Ru(0001)-p(2×2)-O (θ = 1/4, hcp sites), C atom (in CH3Ga; bonded to 3 H and Ga) of reacted GaMe3 (split into CH3Ga (on Ru) and 2 × CH3 (on Ru)), θ = 0.99 nm⁻²
functional: RPBE ΔSCF on r2SCAN+rVV10 geometries
remark: not checked against measurements; other products may be lower
core-level C 1s binding-energy shift (relative to C bonded to 3 H and Ga in gaseous GaMe3, after adding the adsorbate-free surface's work function): -0.78 eV

B1 zirconium nitride, relaxed using the r2SCAN functional
functional: LAK + Boltzmann transport with a constant mean free path
remark: the same calculation in r2SCAN missed its lab check
apparent carrier density from the size of the mean Hall coefficient at 295 K: 5.03 ×10²² cm⁻³
Hall mobility at 295 K per nm of mean free path: 1.85 cm²/(V s)

wurtzite GaN (P63mc), As on N's site, neutral
functional: DFT-PBEsol
distance from As to Ga (the 3 nearest Ga): 2.24 Å
stretching force constant between As and Ga (the 3 nearest Ga): 13.4 eV/Å²
distance from As to Ga (the 4th nearest Ga): 2.26 Å
stretching force constant between As and Ga (the 4th nearest Ga): 12.1 eV/Å²

pristine Co(0001), reaction MoCl5 → MoCl5* (between the inhibitors) at a full inhibitor layer of acetylacetone (enol) (bound by Hacac → C5H7O2* + ½ H2; 2.7 per nm²), 1.47 nm² supercell
functional: r2SCAN+rVV10
remark: not checked against measurements; the adsorbed precursor is ionized, so this holds only at about one per cell; the inhibitors move aside, over an unknown barrier; the top may be a constrained point on the way into the layer
activation barrier (from the adsorbed state): 1.64 eV

MgO (Fm-3m), interstitial Al, in the lowest form on its migration path
functional: DFT-HSE06
remark: not checked against measurements
relaxation volume (charge +3, Fermi level at the valence band top): 27.4 Å³
relaxation volume (charge +3, Fermi level at the conduction band bottom): 58.4 Å³

otherwise H-passivated 4H-SiC(0001), reaction SiHCl(g) → SiHCl* (addition to dangling bonds; one Si atom bonds to the bare site) at a bare Si atom, H on an adjacent Si, 0.98 nm² surface cell
functional: r2SCAN+rVV10
zero-point correction to the reaction energy (from the separated reactants to the product): 0.08 eV

amorphous indium gallium zinc oxide with an atomic ratio of In:Ga:Zn = 1:3:2, O atom (bonded to 1 In and 2 Ga; 3.99 Å from the defect) at an O vacancy holding one H (charge +1; as H on metal; the missing O was bonded to 2 In, 1 Ga and 1 Zn; nearest metals In at 2.1 Å, In at 2.2 Å, Ga at 2.2 Å, Zn at 2.6 Å and Zn at 3.6 Å)
functional: LAK on r2SCAN geometries
remark: such values missed their lab check; a learned potential made the glass
quadrupole coupling C_Q of ¹⁷O: 4.19 MHz

CF3 on the (111) surface of platinum
functional: optB88-vdW//rev-vdW-DF2
remark: the same calculation in rev-vdW-DF2 missed its lab check
formation energy (against HF(g), CH4(g) and H2(g)): 1.90 eV

one silicon atom replacing a host atom in the outermost atomic plane of the stepped (211) face of iridium
functional: RPBE on rescaled rev-vdW-DF2 geometries
remark: the same calculation in rev-vdW-DF2 missed its lab check on pure metals
substitution energy (Si taken from solid Si, Ir returned to solid Ir): -1.77 eV
segregation energy (from the like site 4.6 Å deep, negative if this site is favored): -1.53 eV

gas-phase dissociation Si(NEtMe)(OMe)3 → Si(OMe)3 + NEtMe
functional: r2SCAN-D4//ωB97X-D3(BJ)
remark: not checked against measurements
bond dissociation energy at 0 K: 3.97 eV

NH2/NH-terminated β-Si3N4(0001) (6.0 NH2 nm⁻², 6.0 NH nm⁻²), gain peak (mostly the N-H stretch of hydrogen-bonded NH bonded to two Si) in the infrared difference spectrum (after less before, reacting groups only, field normal to the surface, 20 cm-1 line width) of the step N-HfCl3* + NH3 → N-HfCl2(NH2)* + HCl (earlier: HfCl4 binds at N-H and loses Cl as HCl), cell area 1.5 nm²
functional: r2SCAN+rVV10
remark: not checked against measurements; the product may have lower forms
infrared intensity gained (per cell, as that of one line of the same height): 40 km/mol

freestanding (011)-oriented HfO2 thin film 8 cation layers thick, cut from the ferroelectric orthorhombic Pca2_1 phase, polar axis: c, cell: 1x2 (74 Å²), adsorbates: OH⁻ (positive face) and H⁺ (negative face), pairs per cell: 3
functional: LDA on r2SCAN+rVV10 geometries
remark: not checked against measurements; includes the effect of the field from its faces' net charge; it may have no barrier to the lower form; rough, as the bare film leaves this phase; only metastable
energy change from the bare film (per pair of charges put on the faces, taking up H2O, negative if favorable): -1.276 eV

amorphous SiO2 with 4.1 OH per nm², band of the Si-O stretch of O bonded to Hf and Si (the higher in wavenumber of 2 such; one mode per cell) at the reacting site after the step O-H* + O-Hf(NEtMe)3* → (O)2Hf(NEtMe)2* + HNEtMe (earlier: Hf(NEtMe)4 binds at O-H and loses NEtMe as HNEtMe), 1.5 nm² cell
functional: r2SCAN+rVV10
remark: one small patch, and a learned potential made the glass; the product may have lower forms
mean length of the stretching bonds: 1.608 Å
Cartesian force constant between the bond's two atoms (along the bond): 26.9 eV/Å²
share of the named motion in the band: 50 %

Cu on Se's site in free-standing monolayer 2H-MoSe2
functional: dielectric-dependent range-separated hybrid r2SCAN
most stable charge with Fermi level in mid gap: 0.00 e
highest stable charge: 1 e
lowest stable charge: -1 e

alpha-alumina (R-3c, No. 167), substitutional iron on the aluminum site, charge +1, spin 1, about C1 symmetry, nucleus: O with 1 Fe at 1.84 Å and 3 Al at 1.90 to 2.05 Å, 1.84 Å from the atom with the most spin
functional: DD-PBE0 on HSE06 geometries
isotropic ¹⁷O hyperfine coupling a: -1.42 MHz
axial ¹⁷O hyperfine coupling b (A∥ = a + 2b): 5.82 MHz
quadrupole coupling eQVzz/h of ¹⁷O: -5.18 MHz
net spin on the atom (in its Voronoi cell): 0.014 electrons

gaseous SiH(vinyl), name: hydrido(vinyl)silicon
functional: PBE0-D3(BJ)//ωB97X-D3(BJ)
remark: not checked against measurements
vertical ionization energy: 8.50 eV
adiabatic ionization energy: 8.06 eV
vertical electron affinity: 1.02 eV
adiabatic electron affinity: 1.14 eV
anion vertical detachment energy: 1.16 eV

freestanding (010)-oriented ZrO2 thin film 6 cation layers thick, cut from the ferroelectric orthorhombic Pca2_1 phase, polarization along c, NH3 adsorbed on both sides, 1 per side per 27 Å² surface cell
functional: r2SCAN+rVV10
remark: not checked against measurements
polar displacement in the film's middle as a share of the bulk's (along the bulk's direction): 112 %
polar displacement of the cations relative to the anions in the film's middle (in-plane magnitude): 0.324 Å
polar displacement of the cations relative to the anions in the film's middle (out-of-plane magnitude): 0.000 Å

Al-terminated θ-CuAl2(110) with 8.0 H atoms per nm², deposited at random and annealed, mean of 2 samples, cut with its top layer 1.35 Å above the next (Al) layer, termination variant 1, 163 Å² surface cell
functional: DFT-r2SCAN
mean Al-H bond length between added atoms and the substrate: 1.75 Å

reaction W(N(CH3)2)2* → W(N(CH3)2)* + N(CH3)2* on Si-terminated tetragonal WSi2(112)
functional: r2SCAN+rVV10//rev-vdW-DF2
remark: the same calculation in rev-vdW-DF2 missed its lab check
activation barrier from the adsorbed reactant: 0.50 eV

copper (Fm-3m, No. 225), free-standing 0.21 nm thick (111) film, thickness 1 ML, temperature 300 K, current direction [1-21]
functional: PBEsol on rescaled r2SCAN geometries
remark: not checked against measurements
ballistic conductance per width: 3.28 G₀/nm
ballistic conductance per cross-sectional area: 1.23 ×10¹⁵ S/m²
ratio to the bulk's ballistic conductance per area: 1.09
ratio to the bulk's conductivity (at the same constant relaxation time): 1.29

H2O(a) + O(a) → 2 OH(a) step at the NiSi2(111) surface terminated by Si atoms
functional: optB88-vdW//rev-vdW-DF2
remark: not checked against measurements
reaction energy (each species adsorbed separately): -1.94 eV

reaction Al(C2H5)2(Cp)* → Al(C2H5)(Cp)* + C2H5* on Al/Rh-terminated RhAl(110)
functional: harmonic transition-state theory on rev-vdW-DF2
remark: this method missed its lab check on barriers
log10 of the forward rate constant in s⁻¹ (200 °C): 10.8
log10 of the forward rate constant in s⁻¹ (300 °C): 11.2
log10 of the forward rate constant in s⁻¹ (400 °C): 11.4
log10 of the backward rate constant in s⁻¹ (300 °C, per site at unit coverages): 8.4
log10 of the reaction probability per collision from the gas (300 °C): 0.0

elementary step SiFCH3* + * → CH3* + SiF* on tetragonal MoSi2(112) with Si termination
functional: RPBE//rev-vdW-DF2
activation barrier from the adsorbed reactant: 1.21 eV

CpH adsorbed on Mo(111)
functional: RPBE//rev-vdW-DF2
remark: the same calculation in rev-vdW-DF2 missed its lab check on binding energies
harmonic free energy of adsorption at 10 Pa (200 °C): 0.31 eV
harmonic free energy of adsorption at 10 Pa (300 °C): 0.59 eV
harmonic free energy of adsorption at 10 Pa (400 °C): 0.86 eV

isolated neutral Xe–Lu atom pair, lowest-energy state found, with respect to the isolated atoms
functional: scalar-relativistic LDA
remark: not checked against measurements
interaction energy (0.9 Å apart): 457.5 eV
interaction energy (1 Å apart): 295.9 eV
interaction energy (1.1 Å apart): 196.3 eV
interaction energy (1.2 Å apart): 132.0 eV
interaction energy (1.3 Å apart): 90.83 eV
interaction energy (1.4 Å apart): 63.02 eV

gas-phase reaction MoCl4(NMe2) → MoCl4 + NMe2
functional: a collision-limit estimate on ωB97M(2)//PBE0-D3(BJ)
remark: not checked against measurements
log10 of an upper bound on the high-pressure rate constant in s⁻¹ (200 °C): -2.8
log10 of an upper bound on the high-pressure rate constant in s⁻¹ (300 °C): 0.9
log10 of an upper bound on the high-pressure rate constant in s⁻¹ (400 °C): 3.4

anatase (titanium dioxide), substitutional copper on the titanium site, charge 0, spin 3/2, about C2v symmetry, nucleus: O with 2 Ti at 1.92 Å and 1 Cu at 1.97 Å, 1.97 Å from the atom with the most spin
functional: DD-PBE0 on HSE06 geometries
remark: a lower, rearranged state exists; the sign means little, as η is near 1
quadrupole coupling eQVzz/h of ¹⁷O: -3.79 MHz

non-crystalline InGaZnO4, In atom (bonded to 5 O; 2.11 Å from the defect) at an O vacancy (charge +2; the missing O was bonded to 2 In and 1 Zn; nearest metals In at 2.0 Å, In at 2.1 Å, Zn at 2.8 Å, Zn at 3.5 Å and Ga at 3.6 Å)
functional: DFT-r2SCAN
remark: not checked against measurements; a learned potential made the glass; includes a lasting rearrangement of the glass; without the cell's charged background, about 0.2 eV higher per unit of positive charge; with the core hole its sign may differ
initial-state In 1s binding-energy shift (relative to its element's mean in the defect-free film): -0.55 eV
initial-state In 1s binding-energy shift (relative to the same atom without the defect): 0.22 eV

the gas-phase dissociative electron attachment e⁻ + ZrOBr2 → ZrOBr⁻ + Br
functional: r2SCAN-D4//ωB97X-D3(BJ)
remark: not checked against measurements
thermochemical threshold energy at 0 K: 2.91 eV

an interstitial O2 molecule in amorphous In-Zn oxide (In:Zn = 1:1), at a site beside a void where it rests at charge -1 as a superoxide ion, with O bonded to Zn at 1.99 Å, Zn at 2.09 Å, and O bonded to Zn at 2.32 Å, In at 2.41 Å, Fermi level at the conduction band minimum, against O2 gas
functional: HSE06 (relaxed in HSE06)
remark: a learned potential made the glass; not checked against measurements, and a related check on crystals missed; without dispersion; one site in one model
formation energy (charge -1): 1.29 eV

amorphous indium gallium zinc oxide with an atomic ratio of In:Ga:Zn = 3:1:2, O atom (neighbours Ga at 1.90 Å (which has 4 O), Zn at 1.96 Å (3 O), Zn at 2.08 Å (4 O), In at 2.26 Å (5 O); 2.98 Å from the defect) at an O vacancy (charge +2; the missing O was bonded to 1 In and 2 Zn; nearest metals Zn at 2.2 Å, In at 2.6 Å, Zn at 2.9 Å, Zn at 3.2 Å and In at 3.2 Å), broadened by 1 eV, energy scale aligned to the experimental peak of ZnO
functional: r2SCAN with half a core hole
remark: not checked against measurements; a learned potential made the glass
peak cross-section of the O K-edge absorption (1st of 2 peaks): 1.15 Mb
peak cross-section of the O K-edge absorption (2nd of 2 peaks): 1.21 Mb

gas-phase dissociation Ni(MeCp)(OH) → Ni(MeCp) + OH
functional: B2GP-PLYP-D3(BJ)//ωB97X-D3(BJ)
remark: not checked against measurements
bond dissociation energy at 0 K: 3.58 eV